| formula | space group | theory | remark | formation energy [eV/atom] | experimental value |
|---|---|---|---|---|---|
| Rb2CsPF6 | R3 | r2SCAN | - | -2.6 | - |
| Zr2Y2GeSi | P4mm | PBEsol | - | -0.7 | - |
| CuAlSe2 | P42/m | r2SCAN+D3(BJ) | - | -0.6 | - |
| Ag2SiS3 | Cmc2_1 | r2SCAN+D3(BJ)-ATM | - | -0.5 | - |
| Sn3PdSr2 | Cm | PBEsol | - | -0.7 | - |
| ZnCdMg2Te2Se2 | Pmm2 | PBEsol | - | -0.7 | - |
| Mg3Ir2Fe | P4/mmm | LDA | not the ground state | -0.1 | - |
| ZrHfCa2Sb3P | Pm | HSE06 | - | -1.0 | - |
| GaGeP | P3m1 | PBEsol | - | -0.2 | - |
| Ag2KCsO4 | C2 | MACE-MPA-0 (machine-learned potential) | - | -0.8 | - |
| Nb5Ni | Cmmm | MACE-MPA-0 (machine-learned potential) | - | 0.0 | - |
| SnWTa2Se8 | P3m1 | optB88-vdW | - | -0.5 | - |
| PbCdCu2Te4 | I-42m | MACE-MPA-0 (machine-learned potential) | - | -0.2 | - |
| TaLiSe3 | R3c | LAK | doubtful: it includes the strain energy of another functional's geometry | -0.9 | - |
| CdCaOSe | P6_3mc | HSE06 | - | -1.7 | - |
| Mg4ZnO5 | Immm | SCAN | doubtful: it includes the strain energy of another functional's geometry | -2.8 | - |
| W3Te4S2 | P1 | HSE06 | doubtful: it includes the strain energy of another functional's geometry | -0.4 | - |
| PtSr2H4 | I4/mmm | r2SCAN+D3(BJ) | - | -0.7 | - |
| Al2Co3Cd | P4/mmm | r2SCAN | - | -0.2 | - |
| VClBr3 | Pmn2_1 | r2SCAN+rVV10 | - | -1.2 | - |
| MoBaO4 | P2_1/m | PBEsol | - | -2.6 | MoBaO4 (I41/a): formation enthalpy = -1507.5 kJ/mol (298 K) |
| NbHf2YO8 | I-4 | MACE-MPA-0 (machine-learned potential) | - | -3.4 | - |
| MgHfZn | P4/nmm | r2SCAN | - | -0.1 | - |
| AuRbC2 | P4_2/mmc | MS2 | - | 0.3 | - |